First-principles data

a collision-limit estimate on CCSD(T)//PBE0-D3(BJ) run on gas-phase reaction Be(NEtMe)2 → Be(NEtMe) + NEtMe (remark: not checked against measurements) finished: log10 of an upper bound on the high-pressure rate constant in s⁻¹ (200 °C) = -27.9, log10 of an upper bound on the high-pressure rate constant in s⁻¹ (300 °C) = -19.5, log10 of an upper bound on the high-pressure rate constant in s⁻¹ (400 °C) = -13.6
a collision-limit estimate on CCSD(T)//PBE0-D3(BJ) run on the gas-phase reaction NbF4(OMe) → NbF4 + OMe (remark: not checked against measurements) finished: log10 of an upper bound on the high-pressure rate constant in s⁻¹ (200 °C) = -23.2, log10 of an upper bound on the high-pressure rate constant in s⁻¹ (300 °C) = -15.8, log10 of an upper bound on the high-pressure rate constant in s⁻¹ (400 °C) = -10.5
a collision-limit estimate on CCSD(T)//PBE0-D3(BJ) run on gas-phase reaction CHI3 → CHI2 + I (remark: not checked against measurements) finished: log10 of an upper bound on the high-pressure rate constant in s⁻¹ (200 °C) = -3.5, log10 of an upper bound on the high-pressure rate constant in s⁻¹ (300 °C) = 0.1, log10 of an upper bound on the high-pressure rate constant in s⁻¹ (400 °C) = 2.7
a collision-limit estimate on CCSD(T)//PBE0-D3(BJ) run on gas-phase reaction ScCl2(hmds) → ScCl2 + hmds, hmds: bis(trimethylsilyl)amido (remark: not checked against measurements) finished: log10 of an upper bound on the high-pressure rate constant in s⁻¹ (200 °C) = -36.2, log10 of an upper bound on the high-pressure rate constant in s⁻¹ (300 °C) = -26.2, log10 of an upper bound on the high-pressure rate constant in s⁻¹ (400 °C) = -19.2
a collision-limit estimate on ωB97M(2)//PBE0-D3(BJ) run on the gas-phase reaction AuMe3(PH3) → AuMe3 + PH3 (remark: not checked against measurements) finished: log10 of an upper bound on the high-pressure rate constant in s⁻¹ (200 °C) = 4.3, log10 of an upper bound on the high-pressure rate constant in s⁻¹ (300 °C) = 6.6, log10 of an upper bound on the high-pressure rate constant in s⁻¹ (400 °C) = 8.2
a collision-limit estimate on ωB97M(2)//PBE0-D3(BJ) run on gas-phase reaction BH2(OtBu) → BH(OtBu) + H (remark: not checked against measurements) finished: log10 of an upper bound on the high-pressure rate constant in s⁻¹ (200 °C) = -30.8, log10 of an upper bound on the high-pressure rate constant in s⁻¹ (300 °C) = -22.5, log10 of an upper bound on the high-pressure rate constant in s⁻¹ (400 °C) = -16.6
a collision-limit estimate on ωB97M(2)//PBE0-D3(BJ) run on gas-phase reaction SnBr → Sn + Br (remark: not checked against measurements; spin-orbit coupling is treated only roughly) finished: log10 of an upper bound on the high-pressure rate constant in s⁻¹ (200 °C) = -20.4, log10 of an upper bound on the high-pressure rate constant in s⁻¹ (300 °C) = -14.5, log10 of an upper bound on the high-pressure rate constant in s⁻¹ (400 °C) = -10.3
a collision-limit estimate on ωB97M-V//PBE0-D3(BJ) run on the gas-phase reaction AuMe3(C2H4) → AuMe3 + C2H4 (remark: not checked against measurements) finished: log10 of an upper bound on the high-pressure rate constant in s⁻¹ (200 °C) = 10.5, log10 of an upper bound on the high-pressure rate constant in s⁻¹ (300 °C) = 11.9, log10 of an upper bound on the high-pressure rate constant in s⁻¹ (400 °C) = 12.9
a collision-limit estimate on PBE0-D3(BJ) run on gas-phase reaction Be(NMe2)2 → Be(NMe2) + NMe2 (remark: not checked against measurements) finished: log10 of an upper bound on the high-pressure rate constant in s⁻¹ (200 °C) = -24.9, log10 of an upper bound on the high-pressure rate constant in s⁻¹ (300 °C) = -17.1, log10 of an upper bound on the high-pressure rate constant in s⁻¹ (400 °C) = -11.6
a collision-limit estimate on ωB97M(2)//PBE0-D3(BJ) run on gas-phase reaction Al(NMe2)(OiPr)2 → Al(OiPr)2 + NMe2 (remark: not checked against measurements) finished: log10 of an upper bound on the high-pressure rate constant in s⁻¹ (200 °C) = -22.8, log10 of an upper bound on the high-pressure rate constant in s⁻¹ (300 °C) = -15.4, log10 of an upper bound on the high-pressure rate constant in s⁻¹ (400 °C) = -10.1
a collision-limit estimate on ωB97M(2)//PBE0-D3(BJ) run on gas-phase reaction SeCl(OtBu) → SeCl + OtBu (remark: not checked against measurements) finished: log10 of an upper bound on the high-pressure rate constant in s⁻¹ (200 °C) = -8.5, log10 of an upper bound on the high-pressure rate constant in s⁻¹ (300 °C) = -3.8, log10 of an upper bound on the high-pressure rate constant in s⁻¹ (400 °C) = -0.5
a collision-limit estimate on PBE0-D3(BJ) run on gas-phase reaction Ti(iPr)(NMe2)3 → Ti(NMe2)3 + iPr (remark: not checked against measurements) finished: log10 of an upper bound on the high-pressure rate constant in s⁻¹ (200 °C) = -4.3, log10 of an upper bound on the high-pressure rate constant in s⁻¹ (300 °C) = -0.1, log10 of an upper bound on the high-pressure rate constant in s⁻¹ (400 °C) = 2.8
a collision-limit estimate on PBE0-D3(BJ) run on gas-phase reaction SnMe3(NEt2) → SnMe3 + NEt2 (remark: not checked against measurements) finished: log10 of an upper bound on the high-pressure rate constant in s⁻¹ (200 °C) = -7.8, log10 of an upper bound on the high-pressure rate constant in s⁻¹ (300 °C) = -3.1, log10 of an upper bound on the high-pressure rate constant in s⁻¹ (400 °C) = 0.3
a collision-limit estimate on r2SCAN-D4//PBE0-D3(BJ) run on gas-phase reaction SnCl3(NEt2) → SnCl3 + NEt2 (remark: not checked against measurements) finished: log10 of an upper bound on the high-pressure rate constant in s⁻¹ (200 °C) = -4.1, log10 of an upper bound on the high-pressure rate constant in s⁻¹ (300 °C) = 0.1, log10 of an upper bound on the high-pressure rate constant in s⁻¹ (400 °C) = 3.0
a collision-limit estimate on PBE0-D3(BJ) run on gas-phase reaction InCl3(NH3) → InCl3 + NH3 (remark: not checked against measurements) finished: log10 of an upper bound on the high-pressure rate constant in s⁻¹ (200 °C) = 3.8, log10 of an upper bound on the high-pressure rate constant in s⁻¹ (300 °C) = 6.1, log10 of an upper bound on the high-pressure rate constant in s⁻¹ (400 °C) = 7.7
a collision-limit estimate on ωB97M(2)//PBE0-D3(BJ) run on gas-phase reaction IrCl(PF3)2 → IrCl(PF3) + PF3 (remark: not checked against measurements; spin-orbit coupling is treated only roughly) finished: log10 of an upper bound on the high-pressure rate constant in s⁻¹ (200 °C) = -11.0, log10 of an upper bound on the high-pressure rate constant in s⁻¹ (300 °C) = -5.6, log10 of an upper bound on the high-pressure rate constant in s⁻¹ (400 °C) = -1.8
a collision-limit estimate on PBE0-D3(BJ) run on the gas-phase reaction Zn(iPr-fmd)2 → Zn(iPr-fmd) + iPr-fmd, iPr-fmd: N,N'-diisopropylformamidinato (remark: not checked against measurements) finished: log10 of an upper bound on the high-pressure rate constant in s⁻¹ (200 °C) = -18.2, log10 of an upper bound on the high-pressure rate constant in s⁻¹ (300 °C) = -11.2, log10 of an upper bound on the high-pressure rate constant in s⁻¹ (400 °C) = -6.3
a collision-limit estimate on ωB97M(2)//PBE0-D3(BJ) run on the gas-phase reaction [GaHMe2]2 → 2 GaHMe2 (remark: not checked against measurements) finished: log10 of an upper bound on the high-pressure rate constant in s⁻¹ (200 °C) = 8.2, log10 of an upper bound on the high-pressure rate constant in s⁻¹ (300 °C) = 10.1, log10 of an upper bound on the high-pressure rate constant in s⁻¹ (400 °C) = 11.4
a collision-limit estimate on CCSD(T)//PBE0-D3(BJ) run on gas-phase reaction RuH2(CO)4 → RuH(CO)4 + H (remark: not checked against measurements) finished: log10 of an upper bound on the high-pressure rate constant in s⁻¹ (200 °C) = -17.4, log10 of an upper bound on the high-pressure rate constant in s⁻¹ (300 °C) = -11.3, log10 of an upper bound on the high-pressure rate constant in s⁻¹ (400 °C) = -7.1
a collision-limit estimate on CCSD(T)//PBE0-D3(BJ) run on gas-phase reaction BMe2(NMe2) → BMe2 + NMe2 (remark: not checked against measurements) finished: log10 of an upper bound on the high-pressure rate constant in s⁻¹ (200 °C) = -37.1, log10 of an upper bound on the high-pressure rate constant in s⁻¹ (300 °C) = -27.1, log10 of an upper bound on the high-pressure rate constant in s⁻¹ (400 °C) = -20.1
a collision-limit estimate on r2SCAN-D4//PBE0-D3(BJ) run on gas-phase reaction LaCp2(NEtMe) → LaCp2 + NEtMe (remark: not checked against measurements) finished: log10 of an upper bound on the high-pressure rate constant in s⁻¹ (200 °C) = -15.5, log10 of an upper bound on the high-pressure rate constant in s⁻¹ (300 °C) = -9.4, log10 of an upper bound on the high-pressure rate constant in s⁻¹ (400 °C) = -5.2
a collision-limit estimate on ωB97M(2)//PBE0-D3(BJ) run on gas-phase reaction SiMe3(NEtMe) → SiMe2(NEtMe) + Me (remark: not checked against measurements) finished: log10 of an upper bound on the high-pressure rate constant in s⁻¹ (200 °C) = -23.7, log10 of an upper bound on the high-pressure rate constant in s⁻¹ (300 °C) = -16.3, log10 of an upper bound on the high-pressure rate constant in s⁻¹ (400 °C) = -11.2
a collision-limit estimate on CCSD(T)//PBE0-D3(BJ) run on the gas-phase reaction BiCl2I → BiCl2 + I (remark: not checked against measurements) finished: log10 of an upper bound on the high-pressure rate constant in s⁻¹ (200 °C) = -4.6, log10 of an upper bound on the high-pressure rate constant in s⁻¹ (300 °C) = -1.0, log10 of an upper bound on the high-pressure rate constant in s⁻¹ (400 °C) = 1.6
a collision-limit estimate on PBE0-D3(BJ) run on the gas-phase reaction Mg(OMe)2 → Mg(OMe) + OMe (remark: not checked against measurements) finished: log10 of an upper bound on the high-pressure rate constant in s⁻¹ (200 °C) = -21.8, log10 of an upper bound on the high-pressure rate constant in s⁻¹ (300 °C) = -14.8, log10 of an upper bound on the high-pressure rate constant in s⁻¹ (400 °C) = -9.9